First-principles data

bare Ru(0001), reaction C2H3O2* → CH3* + CO2 at a full inhibitor layer of acetic acid (bound by AcOH → C2H3O2* + ½ H2; 7.6 per nm²), 1.57 nm² cell
functional: rev-vdW-DF2//r2SCAN+rVV10
remark: r2SCAN+rVV10 missed its lab check on layers' densities and losses; other bonds change too
activation energy: 3.03 eV
reaction energy ΔE, products fully separated: 1.17 eV